Computed values

At the r2SCAN+rVV10 level, Cs2CeAg2Se4 in C2/m shows a mean Cs Bader volume of 36.8 Å³, a mean Ag Bader volume of 20.5 Å³, a mean Ce Bader volume of 19.6 Å³ and a mean Se Bader volume of 33.3 Å³.
At the r2SCAN meta-GGA level, CuGaIrMn in F-43m, no. 216 shows a mean Mn Bader volume of 10.8 Å³, a mean Ir Bader volume of 19.8 Å³, a mean Cu Bader volume of 11.2 Å³ and a mean Ga Bader volume of 11.9 Å³.
According to r2SCAN+U+rVV10, Cu5CrCl12 in C2/m has a mean Cu Bader volume of 11.0 Å³, a mean Cr Bader volume of 9.0 Å³ and a mean Cl Bader volume of 25.8 Å³.
According to r2SCAN+rVV10, NbRbS₆ in Cc, no. 9 has a mean Rb Bader volume of 27.5 Å³, a mean Nb Bader volume of 11.5 Å³ and a mean S Bader volume of 26.3 Å³.
At the r2SCAN meta-GGA level, In2O3 in Pbca shows a mean In Bader volume of 12.0 Å³ and a mean O Bader volume of 12.9 Å³.
At the r2SCAN+rVV10 level, P11I3 in Cm shows a mean P Bader volume of 21.7 Å³ and a mean I Bader volume of 42.4 Å³.
At the r2SCAN+rVV10 level, C₄H₉B₅La₂O₁₅ in Cc, no. 9 shows a mean La Bader volume of 18.2 Å³, a mean H Bader volume of 5.1 Å³, a mean B Bader volume of 1.3 Å³, a mean C Bader volume of 7.9 Å³ and a mean O Bader volume of 14.7 Å³.
According to r2SCAN meta-GGA, LaPRu₂Si in I4mm, no. 107 has a mean La Bader volume of 20.3 Å³, a mean Ru Bader volume of 17.8 Å³, a mean Si Bader volume of 14.4 Å³ and a mean P Bader volume of 17.0 Å³.
At the r2SCAN meta-GGA level, BiO₃Rh in R3c, no. 161 shows a mean Bi Bader volume of 17.0 Å³, a mean Rh Bader volume of 12.0 Å³ and a mean O Bader volume of 11.0 Å³.
At the r2SCAN meta-GGA level, AlSr₅Zn₂ in I4/mcm, no. 140 shows a mean Sr Bader volume of 26.3 Å³, a mean Zn Bader volume of 43.2 Å³ and a mean Al Bader volume of 73.3 Å³.
At the r2SCAN meta-GGA level, RhPdGa2 in P4/mmm shows a mean Rh Bader volume of 16.4 Å³, a mean Pd Bader volume of 16.7 Å³ and a mean Ga Bader volume of 11.7 Å³.
According to r2SCAN meta-GGA, Ir₅Mn in Amm2, no. 38 has a mean Mn Bader volume of 9.4 Å³ and a mean Ir Bader volume of 15.0 Å³.